Calculated properties

| formula | symmetry | system | functional | remark | result |
|---|---|---|---|---|---|
| reaction Pt(CH2CHCH2)2* → Pt(CH2CHCH2)* + CH2CHCH2* on Si-terminated PtSi(011) (axes b < a < c) precovered with 17.7 Pt per nm² | - | in-plane cell area 1.58 nm² | optB88-vdW//rev-vdW-DF2 | the same calculation in rev-vdW-DF2 missed its lab check on clean surfaces' barriers; the surface itself rearranges; it binds differently on the clean surface | energy of the transition state less that on the clean surface, both relative to the gas 0.22 eV |
| bare InP(110) surface | - | O atom (bonded to O, and to In of the surface) of intact adsorbed O2, adsorbate coverage of 0.68 per nm² | HSE06 ΔSCF on r²SCAN+rVV10 geometries | not checked against measurements; a bond of the surface opens; less sure, as electrons probably drifted into a level that the hole pulls down | core-level O 1s binding-energy shift (relative to O bonded to 2 H in gaseous H2O) -4.05 eV |
| surface reaction MoO2F2_ads → MoOF2_ads + O_ads on Mo(110) with 23.2 × 10¹⁴ cm⁻² of preadsorbed B | - | in-plane cell area 1.12 nm² | RPBE//rev-vdW-DF2 | - | activation barrier from the adsorbed reactant 0.60 eV |
| hydroxylated α-Al2O3(0001), with 15.3 bridging OH per nm² | - | reaction O-H* + Ta(OEt)5 → O-Ta(OEt)4* + EtOH (first ligand exchange), 1.37 nm² cell | transition-state theory on HSE06-D3(BJ)//r²SCAN+rVV10 | r2SCAN+rVV10 missed its lab check on barriers; crowded by its periodic images; the products lie above the transition state | log10 of the rate constant of crossing the barrier in s⁻¹ (from the adsorbed state, 100 °C) 6.1; log10 of the rate constant of crossing the barrier in s⁻¹ (from the adsorbed state, 200 °C) 7.5; log10 of the rate constant of crossing the barrier in s⁻¹ (from the adsorbed state, 300 °C) 8.4; log10 of the rate constant of crossing the barrier in s⁻¹ (from the adsorbed state, 400 °C) 9.1 |
| interstitial H near the interface of Al2O3 on cation-terminated In0.5Ga0.5As(001) | - | 4.4 Å into the amorphous Al2O3 from interface 1, the upper cation-terminated (001) face of In0.5Ga0.5As against Al2O3, bonded to 1 O at charge +1, bonded to 1 Al at charge -1 | TASK | one site in one model; shallow levels aren't counted; its depth differs with its charge | stable charge across the gap of In0.5Ga0.5As 1 e |
| clean Cu(110) + 8.4 Cl/nm² | - | recoil ejection of Cl from the surface, PKA: Cl with 3 Cl–Cu bonds to the surface, depth from topmost atom: 0.41 Å, E_PKA = 3.584 eV, direction: outward normal, cell: 0.72 nm², temperature: 0 K, one trajectory | r²SCAN molecular dynamics | - | gain in potential energy (at 13.51 fs) 0.56 eV; gain in potential energy (at 25.26 fs) 1.26 eV; gain in potential energy (at 42.09 fs) 1.98 eV; gain in potential energy (at 63.18 fs) 2.49 eV; gain in potential energy (at 84.67 fs) 2.80 eV |
| CaMgSi2O6 in the amorphous state | - | one H2 molecule | r²SCAN on r²SCAN+rVV10 geometries | not checked against measurements; a learned potential made the glass; in some cells a lower path may be missing, or one of the path's saddles is unconfirmed, so the barrier may be too low | barrier to permeation (highest point of the easiest path through the glass, relative to the free gas, median over 5 cells) 1.04 eV; barrier to diffusion (highest point of the easiest path through the glass, relative to the lowest site, median over 5 cells) 0.95 eV |
| diamond (C) | - | Si(C)–Al(C) complex, lowest-energy configuration for each charge state | HSE06 | the pair may not be bound | relaxation volume (charge -1, Fermi level at the valence band top) 19.3 Å³; relaxation volume (charge -1, Fermi level at the conduction band bottom) 18.4 Å³; slope of the formation energy with tensile biaxial strain in the (001) plane (charge -1, Fermi level at the valence band top) -995 meV/%; slope of the formation energy with tensile strain under uniaxial stress along [110] (charge -1, Fermi level at the valence band top, minimum over orientations) -523 meV/%; slope of the formation energy with tensile strain under uniaxial stress along [110] (charge -1, Fermi level at the valence band top, maximum over orientations) -463 meV/% |
| rutile O2Sn | P42/mnm | N(O)–In(Sn) complex, charge +4, C1 symmetry, local vibrational mode: the 3rd highest of 4 | PBEsol at r²SCAN's lattice | its lab check passed, but had no case like this; may lie within the host's longitudinal optical band | harmonic wavenumber 793 cm-1 |
| monoclinic HfO2 | P21/c | Sc on Hf's site next to a vacancy of O, on the O site with 3 Hf neighbours at a mean 2.08 Å, net spin 1 μB at charge +2 and 0 μB at charge +1 | HISS | the host also self-traps holes; from an extrapolated curve; such barriers missed their lab check, and real ones can be far lower | classical capture barrier from the configuration-coordinate curves (hole capture at charge +1) 0.09 eV; Marcus capture barrier (hole capture at charge +1) 0.10 eV |
| m-HfO2(-111) fluorinated to 18.3 F per nm² | - | top Hf atom (originally bonded to 6 F; already out on the surface, 6.3 Å from its lattice site) carrying 2 NMe3, rebuilt surface, 1.31 nm² simulation cell | r²SCAN+rVV10 | includes a rearrangement of the surface; the surface has many rebuilt forms, and lower ones may exist; the surface is metastable, as it has a lower form | Bader charge of the Hf atom 2.80 e; total Bader charge of the ligands 0.32 e; outward displacement of the Hf atom -0.04 Å; length of the Hf atom's shortest bond to the surface 2.12 Å; number of the Hf atom's remaining bonds to the surface 3 |
| Ir(cod) adsorbed on Ir(100) | - | cod: 1,5-cyclooctadiene | rev-vdW-DF2 | - | net Bader charge on the adsorbate 0.28 e; work function change on adsorption (one adsorbate per 1.19 nm²) -1.14 eV; highest harmonic wavenumber of the adsorbate 3022 cm-1 |